crystal	space group	case	functional	result
HfTaC	Pnma	-	DFT (r2SCAN)	formation energy -0.7 eV per atom
gallium(III) arsenate	I-4	-	hybrid DFT (HSE06)	calculated band gap 5.7 eV
BaHgSe2	Cmc2_1	-	derived from HSE06, and from the study of doping limits (r²SCAN, against HSE06's band edges)	span between the two doping limits 1.72 eV
Ba6SnO2	C2/m	(111) slab	r²SCAN+rVV10	surface energy 0.3 J/m²
Li3YPt2In2	P-4m2	-	DFT-PBEsol	density 8.67 g/cm³; energy above competing phases 31 meV/atom; states at Fermi level 0.58 per eV per atom
Sc3Ni6Si2	Im-3m	(310) slab, spin-restricted	DFT (r2SCAN)	surface energy 2.2 J/m²
Cu6IrO8	Immm	-	DFT (r2SCAN)	bulk modulus 131 GPa
TaNb2WSe8	Imm2	(010) surface	vdW-DF-cx	surface energy 0.2 J/m²
NiAlO(AsO4)	P-1	-	r²SCAN+U	density 4.82 g/cm³; energy above competing phases 15 meV/atom
Pd3Pb3Bi4	I4/m	-	r²SCAN+rVV10	formation energy -0.2 eV per atom
V5O8(PO4)3	P-4	-	hybrid DFT (HSE06)	calculated band gap 3.4 eV
TiW7	P4/mmm	(112) slab	DFT (r2SCAN)	surface energy 3.4 J/m²
PtAlSi	P4/nmm	-	DFT (r2SCAN)	magnetic moment 0.0 μB per atom
Ba3Y2MoO9	Immm	-	DFT (r2SCAN)	density 5.92 g/cm³; energy above competing phases 22 meV/atom; cohesive energy 6.21 eV/atom
Hf5Pt2In4	Pnma	-	DFT (r2SCAN)	density 12.88 g/cm³; energy above competing phases -7 meV/atom; cohesive energy 5.41 eV/atom; states at Fermi level 0.41 per eV per atom
Ge2MoO6	C2/m	-	r²SCAN+rVV10	volume 10 Å³ per atom
TlAg8V7F48	P2_1/m	-	DFT (r2SCAN)	density 4.13 g/cm³; energy above competing phases 22 meV/atom; cohesive energy 3.98 eV/atom; states at Fermi level 0.00 per eV per atom
Ni9Al6Si10	Imm2	-	DFT (r2SCAN)	bulk modulus 165 GPa
Rb4TiO4	C2/c	(010) slab	DFT (r2SCAN)	surface energy 0.4 J/m²
Sn3Te4	R-3m	-	r²SCAN+rVV10	volume 32 Å³ per atom
Bi12SnO19	R3	-	r²SCAN+rVV10	magnetic moment 0.0 μB per atom
NiPt7	Fm-3m	(111) slab	RPBE	adsorption energy of whole H2O in RPBE -0.25 eV
Zn3MoN4	P-43m	(100) surface, sites: 1	RPA, on RPBE's structures	adsorption energy of H in the RPA -0.37 eV
Mn3Co2As5	R-3m	-	DFT (r2SCAN)	magnetic moment 1.2 μB per atom